First-principles data

1. amorphous InGaZnO$_4$ with a low mass density of 5.24 g cm⁻³, O atom (bonded to 1 In, 1 Ga and 1 Zn; 2.56 Å from the defect) at an O vacancy holding one H (charge -1; as H on metal; the missing O was bonded to 1 In, 1 Ga and 1 Zn; nearest metals Zn at 1.5 Å, Ga at 1.9 Å, In at 2.2 Å, Zn at 2.7 Å and In at 3.1 Å): r2SCAN meta-GGA (remark: such values missed their lab check; a learned potential made the glass; metals trap two of the electrons, and in HSE06 such forms are almost never as stable as charge +1) oxygen-17 quadrupolar coupling C_Q 5.37 MHz, η$_Q$ 0.41
2. reaction cyclo[C(C(C)(CH2))CCC(CH2)CHCH]* → cyclo[C(CH2)CCCCHCH]* + CH2CC* on Ru(10-15): rev-vdW-DF2 transition-state C–C bond length for the bond being broken 2.12 Å, imaginary frequency of the transition state (magnitude, rigid slab) 445 cm⁻¹, transition-state net Bader charge of the adsorbate -1.73 e, ZPE difference between transition state and initial state -0.08 eV
3. the gas-phase oxidative addition RhCl3 + NH3 → RhH(NH2)Cl3: transition-state theory with Eckart tunneling on PW6B95-D3(BJ)//ωB97X-D3(BJ) (remark: the same calculation in ωB97M-V missed its lab check on rates; a ground state's spin is unsure; needs a change of spin, so may be far slower; may be far slower at low pressure; the pair may be trapped as a complex) log10 of the HPL rate coefficient (cm³ molecule⁻¹ s⁻¹) on the triplet PES at 100 °C -21.6, log10 of the HPL rate coefficient (cm³ molecule⁻¹ s⁻¹) on the triplet PES at 200 °C -19.8, log10 of the HPL rate coefficient (cm³ molecule⁻¹ s⁻¹) on the triplet PES at 300 °C -18.6, log10 of the HPL rate coefficient (cm³ molecule⁻¹ s⁻¹) on the triplet PES at 400 °C -17.7
4. adsorbate-free monoclinic HfO$_2$(001) surface, ordered monolayer of the sulfonic acid C18H38O3S (R-SO3H → RSO3* + H*, R = octadecyl, H* on a surface anion): BEEF-vdW on rev-vdW-DF2 geometries (remark: not checked against measurements; a small difference, which magnifies errors; at one density or more, includes a rearrangement of the surface) ΔE per added molecule (2.53 → 3.79 molecules/nm², ΔE < 0 favorable) -2.7 eV